| Compound | Space group | Method | Result |
|---|---|---|---|
| C$_4$H$_8$CuN$_2$O$_4$ | P2$_1$/c, monoclinic | r2SCAN+rVV10 | magnetisation 0.038 T |
| NaMgNpBr$_6$ | P$\bar{3}$1c, trigonal | r2SCAN+rVV10 | magnetisation 0.17 T |
| Mn5Co6Sb | Immm | r2SCAN | magnetisation 1.77 T; spin polarisation at Fermi level 100 % |
| Fe2MnGa | P4/mmm | r2SCAN | magnetisation 1.88 T; spin polarisation at Fermi level -68 % |
| SrTcF$_6$ | R$\bar{3}$m, rhombohedral | r2SCAN | magnetisation 0.33 T |
| Mg$_2$Mn$_3$ScS$_8$ | C2/m, monoclinic | r2SCAN | magnetisation 0.16 T; spin polarisation at Fermi level 40 % |
| MgNi | Pm$\bar{3}$m, cubic | r2SCAN | magnetisation 0.080 T; spin polarisation at Fermi level 42 % |
| Fe2Ni5Ga | Fmmm | r2SCAN | magnetisation 1.09 T; spin polarisation at Fermi level -46 % |
| Pb$_2$PaBr$_8$ | C2/m, monoclinic | r2SCAN+rVV10 | magnetisation 0.030 T |
| Y$_3$Sc$_5$ | P4/mmm, tetragonal | r2SCAN | magnetisation 0.018 T; spin polarisation at Fermi level -4 % |
| NiPd$_5$Pt$_6$ | Immm, orthorhombic | r2SCAN | magnetisation 0.26 T; spin polarisation at Fermi level -24 % |
| Li3Mn4O8 | C2/m | r2SCAN+U | magnetisation 0.081 T |